With r2SCAN meta-GGA, we obtain for an O atom (bonded to 2 In and 2 Zn; 2.92 Å from the defect) at an O vacancy holding two H (charge +2; as one H on metal and a hydroxyl; the missing O was bonded to 3 In and 1 Zn; nearest metals Zn at 1.7 Å, In at 2.2 Å, In at 2.3 Å, In at 2.5 Å and Zn at 3.0 Å) in InGaZnO4 in the amorphous phase (remark: not checked against measurements; a learned potential made the glass; without the cell's charged background, about 0.2 eV higher per unit of positive charge; with the core hole its sign may differ) a ΔEB(O 1s, initial state) with respect to the pristine-film O average of 0.48 eV and an O 1s binding energy shift without final-state effects, relative to the same atom in the absence of the defect of 0.03 eV.